DFT results

We ran DFT-r2SCAN on intermetallic CsNaAu [I4/mmm] and found that its principal EFG component V_zz at the Au site is -3.33 ×10²¹ V/m², its EFG asymmetry (Au) is 0.00, its size of the Au NMR quadrupolar coupling C_Q is 44.1 MHz and its highest Au NQR frequency is 22.0 MHz.
When intermetallic PtAuGa4 [P4/mmm] is calculated with DFT-r2SCAN, the principal EFG component V_zz at the Pt site is 2.02 ×10²¹ V/m², the EFG asymmetry (Pt) is 0.00, the principal EFG component V_zz at the Au site is -3.58 ×10²¹ V/m², the EFG asymmetry (Au) is 0.00, the size of the Au NMR quadrupolar coupling C_Q is 47.3 MHz and the highest Au NQR frequency is 23.6 MHz.
We ran DFT-r2SCAN on intermetallic Ta3RuPt2 [Pmma] and found that its principal EFG component V_zz at the Pt site is 15.6 ×10²¹ V/m² and its EFG asymmetry (Pt) is 0.63.
We ran DFT-r2SCAN on YNi2Ir3 [P6/mmm] and found that its principal EFG component V_zz at the Ir site is -18.6 ×10²¹ V/m², its EFG asymmetry (Ir) is 0.13, its size of the Ir NMR quadrupolar coupling C_Q is 368 MHz and its highest Ir NQR frequency is 184 MHz.
We ran DFT-r2SCAN on silver iridium oxide (AgIr3O9) [P21/m] and found that its principal EFG component V_zz at the Ag site is 2.38 ×10²¹ V/m² and its EFG asymmetry (Ag) is 0.03.
We ran DFT-r2SCAN on intermetallic PtAu8 [I4/mmm] and found that its principal EFG component V_zz at the Pt site is 0.73 ×10²¹ V/m² and its EFG asymmetry (Pt) is 0.00.
We ran DFT-r2SCAN on intermetallic PdPt14Zn [Amm2] and found that its principal EFG component V_zz at the Pd site is 1.27 ×10²¹ V/m², its EFG asymmetry (Pd) is 0.64, its size of the Pd NMR quadrupolar coupling C_Q is 20.3 MHz and its highest Pd NQR frequency is 5.70 MHz.
When Ba2SrAu [Cmcm] is calculated with DFT-r2SCAN, the principal EFG component V_zz at the Ba site is 2.84 ×10²¹ V/m², the EFG asymmetry (Ba) is 0.41, the size of the Ba NMR quadrupolar coupling C_Q is 16.2 MHz, the highest Ba NQR frequency is 8.32 MHz and the EFG asymmetry (Sr) is 0.52.
When intermetallic PtAu2Bi4 [Cmmm] is calculated with r2SCAN+rVV10, the principal EFG component V_zz at the Pt site is 6.07 ×10²¹ V/m², the EFG asymmetry (Pt) is 0.72, the principal EFG component V_zz at the Au site is 16.2 ×10²¹ V/m², the EFG asymmetry (Au) is 0.88, the size of the Au NMR quadrupolar coupling C_Q is 214 MHz and the highest Au NQR frequency is 120 MHz.
We ran r2SCAN+rVV10 on potassium barium mercury antimonide (K2BaHgSb2) [Pmc21] and found that its principal EFG component V_zz at the Hg site is 15.2 ×10²¹ V/m² and its EFG asymmetry (Hg) is 0.65.
We ran DFT-r2SCAN on calcium platinum silicide (Ca2PtSi3) [P6/mmm] and found that its principal EFG component V_zz at the Pt site is 49.5 ×10²¹ V/m² and its EFG asymmetry (Pt) is 0.00.
We ran DFT-r2SCAN on intermetallic Ca2Au2Sn3 [C2/m] and found that its principal EFG component V_zz at the Au site is 2.02 ×10²¹ V/m² and its EFG asymmetry (Au) is 0.95.
When Hg1 In4 P4 S1 [R3m] is calculated with r2SCAN+rVV10, the principal EFG component V_zz at the Hg site is -23.2 ×10²¹ V/m², the EFG asymmetry (Hg) is 0.00, the size of the Hg NMR quadrupolar coupling C_Q is 218 MHz and the highest Hg NQR frequency is 109 MHz.
We ran DFT-r2SCAN on intermetallic HfPt8Cu2 [C2/m] and found that its principal EFG component V_zz at the Hf site is -4.40 ×10²¹ V/m², its EFG asymmetry (Hf) is 0.74, its size of the Hf NMR quadrupolar coupling C_Q is 359 MHz and its highest Hf NQR frequency is 72.4 MHz.
We ran DFT-r2SCAN on CePt2Zn [P63/mmc] and found that its principal EFG component V_zz at the Pt site is 5.36 ×10²¹ V/m² and its EFG asymmetry (Pt) is 0.00.
We ran DFT-r2SCAN on As3 Ir6 Si1 Sr1 [P-6m2] and found that its principal EFG component V_zz at the Si site is 0.21 ×10²¹ V/m².